Calculated properties

With r²SCAN, we obtain for the tetragonal In8Cu7NaTe16(114) surface (space group I-4) a γ_surf of 0.36 J/m^2. Calculations on orthorhombic TaZr23N12 (space group Pmm2) with r²SCAN yield a density ρ of 7.06 g/cm³, an energy relative to competing phases of 14 meV atom⁻¹, a cohesion energy of 6.81 eV/atom and a density of states at the Fermi energy of 0.42 per eV per atom. Calculations on BiCuS2 (space group Pnma) with the study of doping limits (r²SCAN+rVV10, against HSE06's band edges) yield an n-type Fermi-level limit below E_C of 0.31 eV, a p-type doping limit relative to the valence band maximum of 0.06 eV and a larger of the n-type and p-type doping limits of 0.31 eV. With r²SCAN, we obtain for the (011) surface of Al3SiCN3 (space group Pm) (remark: may be polar) a γ_surf of 2.59 J/m^2. Calculations on the cubic Al3GaP4(100) surface (space group P-43m) with r²SCAN yield a NH3 adsorption energy using the regularized-restored SCAN (r²SCAN) functional of -1.39 eV. With r²SCAN+rVV10, we obtain for the (010) surface of CdIn4Sb4S (space group Cm) an IP of 4.95 eV. With r²SCAN+U, we obtain for monoclinic TiHfO4 (space group P2/c) a mean atomic volume of 10.5 Å^3/atom. With r²SCAN+rVV10, we obtain for orthorhombic AlLiSe2 (space group Pna21) a shear modulus G of 19 GPa and a Young modulus of 51 GPa. With r²SCAN, we obtain for orthorhombic Ga3ZnTh2 (space group Fmmm) an incompressibility of 99 GPa. Calculations on orthorhombic CrAlCa2O5 (space group Ima2) with HSE yield a calculated bandgap of 4.01 eV. Calculations on rhombohedral Bi2Te2S (space group R-3m) with HSE06+D3 yield a net magnetic moment μ of 0.00 Bohr magnetons per atom. Calculations on Sm2Te3 (space group Pnma) with the study of doping limits (r²SCAN, against HSE06's band edges) yield an n-type Fermi-level limit below E_C of -1.14 eV and a p-type doping limit relative to the valence band maximum of -0.38 eV.